1. orthorhombic Ni3Ta: DFT-r2SCAN average vacancy-set energy 1.78 eV
2. LiIrAl2 (Fm-3m): DFT-r2SCAN crystallographic density D_x 7.78 g/cc, E_hull (compound itself excluded from the hull) -30 meV atom⁻¹, cohesive energy per atom 4.75 eV per atom, density of states at the Fermi level 0.37 per eV per atom
3. RuZr2 (P4/mmm): r2SCAN, for its lowest face γ_s 1.69 J/m2, Φ 3.75 eV
4. BaV8O21 (P-1): r2SCAN+U modulus of rigidity 37 GPa, Young's modulus 95 GPa
5. Cr3AgO8 (C2/m), start: r²SCAN: DFT (r2SCAN) E_g (r2SCAN starting point of G0W0) 1.22 eV
6. Ti3GeN2(10-10) surface (P63/mmc): DFT-PBEsol work function Φ 3.4 eV
7. AlHf2(111) surface (I4/mcm): DFT-PBEsol surface energy σ 2.1 J/m2
8. As2Te2Se (R-3m), Bi dopant on a Te site: the study of a defect (r2SCAN+rVV10, against HSE06's band edges) defect formation energy at mid-gap under the most favorable growth conditions 0.78 eV